* interstitial oxygen close to the interface of m-HfO2(001) with amorphous SiO2, 5.1 Å into the monoclinic HfO2 from interface 2, bonded to 3 Hf + 1 O at charge +2, bonded to 3 Hf at charge -2: HISS (remark: one site in one model; the defect moves or rebonds away from this site; not converged with the cell's size; the same calculation in HSE06 missed its lab check) ε(+2/0) − E_VBM (monoclinic HfO2) 1.51 eV